First-principles data

MgFe8Ga2TiO16 (I-42d) / r²SCAN+U / ρ_calc: 5.01 g cm⁻³
VSi (P2_1/m, monoclinic) / r2SCAN / ρ_calc: 4.88 g cm⁻³ / cohesive energy of the solid: 4.93 eV/atom / DOS at the Fermi level: 0.533 per eV per atom
VSi2B2O8 (P-3, trigonal) / r²SCAN+U / ρ_calc: 3.35 g cm⁻³ / E_compound − E_competing phases: 27 meV/atom
Bi2FeW (Cm, monoclinic) / r²SCAN+rVV10 / ρ_calc: 11.05 g cm⁻³ / E_compound − E_competing phases: 79 meV/atom / cohesive energy of the solid: 4.52 eV/atom / DOS at the Fermi level: 0.33 per eV per atom
Bi2Zn3 (P4_2/nmc, tetragonal), NSP calculation / r²SCAN+rVV10 / ρ_calc: 7.77 g cm⁻³ / cohesive energy of the solid: 1.85 eV/atom / DOS at the Fermi level: 0.096 per eV per atom
Zn3CoTe5 (Pm) / r²SCAN+rVV10 / ρ_calc: 6.24 g cm⁻³ / E_compound − E_competing phases: 51 meV/atom / cohesive energy of the solid: 2.88 eV/atom / DOS at the Fermi level: 0.14 per eV per atom
BiAgTeSe (Pnma, orthorhombic) / r²SCAN+rVV10 / ρ_calc: 7.19 g cm⁻³ / E_compound − E_competing phases: 72 meV/atom / cohesive energy of the solid: 2.93 eV/atom
Zn2GeO3 (Pna21) / r2SCAN / ρ_calc: 5.13 g cm⁻³ / E_compound − E_competing phases: 53 meV/atom / cohesive energy of the solid: 4.07 eV/atom
GdY3RuI5 (Aem2) / r2SCAN / ρ_calc: 5.49 g cm⁻³ / E_compound − E_competing phases: 1 meV/atom / cohesive energy of the solid: 4.17 eV/atom
SnMn3C (Pm-3m, cubic) / r2SCAN / ρ_calc: 7.17 g cm⁻³ / cohesive energy of the solid: 4.21 eV/atom / DOS at the Fermi level: 0.767 per eV per atom
Cu2AsF (P2_1, monoclinic) / r²SCAN+rVV10 / ρ_calc: 6.71 g cm⁻³ / E_compound − E_competing phases: 43 meV/atom / cohesive energy of the solid: 3.77 eV/atom / DOS at the Fermi level: 0.26 per eV per atom
Nb4VCo3N (R-3m) / PBEsol / ρ_calc: 8.71 g cm⁻³ / E_compound − E_competing phases: 32 meV/atom / DOS at the Fermi level: 1.01 per eV per atom